First-principles data

We ran transition-state theory on optB88-vdW//r2SCAN+rVV10 on the reaction MoCl5 → MoCl4* + Cl* at a full inhibitor layer of butanal (bound by butanal → C4H7O* + ½ H2; 5.9 per nm²) on Mo(110) (clean surface) (1.54 nm² surface unit cell, gas-phase pressure of 10 Pa) (remark: not checked against measurements; each molecule is taken to wait as the bound ion; from a constrained structure, not a true saddle; other bonds change too; the adsorbed precursor is ionized, so this holds only at about one per cell; the inhibitors move aside, over an unknown barrier; the product can fall back, so it assumes a further step that takes 1 s; the rate leaves out the wait in a deeper state, so may be far too fast; the top may be a constrained point on the way into the layer; with estimated vibrations) and found that its log10 of the net rate per site in s⁻¹, ignoring competing reactions (250 °C) is -3.6, its log10 of the net rate per site in s⁻¹, ignoring competing reactions (400 °C) is -5.1 and its log10 of the net rate per site in s⁻¹, ignoring competing reactions (550 °C) is -6.8.
We ran transition-state theory on HSE06-D3(BJ)//r2SCAN+rVV10 on the reaction O-H* + MoO2Cl2 → O-MoO2Cl* + HCl at a full inhibitor layer of bis(dimethylamino)dimethylsilane (bound by SiMe2(NMe2)2 + H* → SiC4H12N* + C2H7N; 2.1 per nm²), less one molecule per cell, on amorphous SiO2 with 4.1×10¹⁴ OH/cm² (1.45 nm² surface unit cell, gas-phase pressure of 10 Pa) (remark: not checked against measurements; a higher saddle may lie on the way; an unconfirmed saddle; one patch of a glass that a learned potential made; the reference layer relaxed to a lower form; the slab has a lower form; with estimated vibrations) and found that its log10 of the net rate per site in s⁻¹, ignoring competing reactions (250 °C) is -1.5, its log10 of the net rate per site in s⁻¹, ignoring competing reactions (400 °C) is -1.4 and its log10 of the net rate per site in s⁻¹, ignoring competing reactions (550 °C) is -1.2.
We ran transition-state theory on optB88-vdW//r2SCAN+rVV10 on the reaction O-H* + Ru(EtCp)(dmpd) → O-Ru(EtCp)* + Hdmpd (Ru(EtCp)(dmpd) = (2,4-dimethylpentadienyl)(ethylcyclopentadienyl)ruthenium) on amorphous Al2O3 with 7.2 OH per nm² (1.11 nm² cell, gas at 10 Pa) (remark: r2SCAN+rVV10 missed its lab check on sticking probabilities; crowded by its periodic images; one patch of a glass that a learned potential made; the slab has a lower form) and found that its log10 of the net rate per site in s⁻¹, ignoring competing reactions (150 °C) is -2.9, its log10 of the net rate per site in s⁻¹, ignoring competing reactions (250 °C) is -1.3, its log10 of the net rate per site in s⁻¹, ignoring competing reactions (350 °C) is -1.5 and its log10 of the net rate per site in s⁻¹, ignoring competing reactions (450 °C) is -1.6.
We ran transition-state theory on r2SCAN+rVV10 on the reaction [C8H20NSi]* + HfCl4 → Cl* + [C8H20NSi]HfCl3* at a full inhibitor layer of butyl(dimethylamino)dimethylsilane (bound by SiMe2(nBu)(NMe2) → SiC8H20N* + ½ H2; 1.3 per nm²) on bare Cu(111) (1.48 nm² cell, gas at 10 Pa) (remark: not checked against measurements; the product can fall back, so it assumes a further step that takes 1 s; with estimated vibrations) and found that its log10 of the net rate per site in s⁻¹, ignoring competing reactions (150 °C) is -16.4, its log10 of the net rate per site in s⁻¹, ignoring competing reactions (250 °C) is -15.5 and its log10 of the net rate per site in s⁻¹, ignoring competing reactions (350 °C) is -15.0.
We ran transition-state theory on r2SCAN+rVV10 on the reaction Hf(NEtMe)4 → Hf(NEtMe)3* + NEtMe* (Hf(NEtMe)4 = tetrakis(ethylmethylamido)hafnium) at a full inhibitor layer of acetic acid (bound by AcOH → C2H3O2* + ½ H2; 7.4 per nm²) on W(110) (clean surface) (1.48 nm² surface unit cell, gas-phase pressure of 10 Pa) (remark: not checked against measurements; a surface atom is drawn up, over an unknown barrier; from a constrained structure, not a true saddle; the final products' energy is unknown; the inhibitors move aside, over an unknown barrier; with estimated vibrations) and found that its log10 of the net rate per site in s⁻¹, ignoring competing reactions (150 °C) is -86.3, its log10 of the net rate per site in s⁻¹, ignoring competing reactions (250 °C) is -71.2 and its log10 of the net rate per site in s⁻¹, ignoring competing reactions (350 °C) is -60.9.
When the reaction Ru(tmm)(CO)3 → Ru(tmm)(CO)2* + CO (Ru(tmm)(CO)3 = tricarbonyl(trimethylenemethane)ruthenium) on (0001)-oriented 4H-SiC whose topmost Si atoms each carry one OH (0.98 nm² surface unit cell, gas-phase pressure of 10 Pa) is calculated with transition-state theory on optB88-vdW//r2SCAN+rVV10 (remark: r2SCAN+rVV10 missed its lab check on sticking probabilities; a higher saddle may lie on the way; on the hexagonally stacked one of this polytype's two terraces), the log10 of the net rate per site in s⁻¹, ignoring competing reactions (150 °C) is -14.5, the log10 of the net rate per site in s⁻¹, ignoring competing reactions (250 °C) is -11.7, the log10 of the net rate per site in s⁻¹, ignoring competing reactions (350 °C) is -9.7 and the log10 of the net rate per site in s⁻¹, ignoring competing reactions (450 °C) is -8.3.
We ran transition-state theory on rev-vdW-DF2//r2SCAN+rVV10 on the reaction Hf(NMe2)4 → C8H23HfN4* + H* (by C-H scission; Hf(NMe2)4 = tetrakis(dimethylamido)hafnium) at a full inhibitor layer of hexamethyldisilazane (bound by SiMe3(NHSiMe3) → Si2C6H18N* + ½ H2; 1.9 per nm²), less one molecule per cell, on Ru(0001) (clean surface) (1.57 nm² surface unit cell, gas-phase pressure of 10 Pa) (remark: not checked against measurements; other bonds change too; with estimated vibrations) and found that its log10 of the net rate per site in s⁻¹, ignoring competing reactions (150 °C) is 4.1, its log10 of the net rate per site in s⁻¹, ignoring competing reactions (250 °C) is 4.1 and its log10 of the net rate per site in s⁻¹, ignoring competing reactions (350 °C) is 4.0.
We ran transition-state theory on r2SCAN+rVV10 on the reaction Hf(OiPr)4 → Hf(OiPr)3* + OiPr* (Hf(OiPr)4 = tetraisopropoxohafnium) on amorphous WO3 surface bearing 4.1 OH groups per square nanometer, a model of the native oxide on W metal (1.46 nm² surface unit cell, gas-phase pressure of 10 Pa) (remark: this method missed its lab check on sticking probabilities; one patch of a glass that a learned potential made; the product can fall back, so it assumes a further step that takes 1 s; with estimated vibrations) and found that its log10 of the net rate per site in s⁻¹, ignoring competing reactions (150 °C) is -9.7, its log10 of the net rate per site in s⁻¹, ignoring competing reactions (250 °C) is -7.9, its log10 of the net rate per site in s⁻¹, ignoring competing reactions (350 °C) is -7.1 and its log10 of the net rate per site in s⁻¹, ignoring competing reactions (450 °C) is -8.5.